When WCo5 (Cmmm, #65) (+2.4% (001) biaxial strain, out-of-plane dimension fixed) is calculated with PBEsol, the magnetic moment is 0.75 Bohr magnetons per atom.
When AmO2 (Fm-3m, #225) ((001) in-plane biaxial strain of +2.25%) is calculated with LDA+U, the magnetic moment is 1.67 Bohr magnetons per atom.
We ran HSE06 on Ti2ZrMoS8 (P2/m) and found that its magnetic moment is 0.17 Bohr magnetons per atom.
We ran PBEsol on ordered GdCuAl0.5Ga2.5 (Amm2, #38) and found that its magnetic moment is 1.40 Bohr magnetons per atom.
When rock-salt CoO (Fm-3m) (+1.6% biaxial strain in the (110) plane) is calculated with SOGGA (remark: not the ground state), the magnetic moment is 1.34 Bohr magnetons per atom.
We ran PBEsol on FeInF6 (R-3m, #166) (remark: not the ground state) and found that its magnetic moment is 0.62 Bohr magnetons per atom.
We ran HISS on Co6PtNi (C2/m, #12) (+2.4% [100] uniaxial strain) and found that its magnetic moment is 1.61 Bohr magnetons per atom.
When TiTaFeCo (F-43m, #216) (-3% (001) biaxial strain, out-of-plane dimension fixed) is calculated with LDA (VWN), the magnetic moment is 0.00 Bohr magnetons per atom.